[PBEsol] Pb2CdSeTe2 in Imm2, no. 44: V/N = 29.5 Å³/atom
[HSE06] La3ScO6 in Amm2: V/N = 15.6 Å³/atom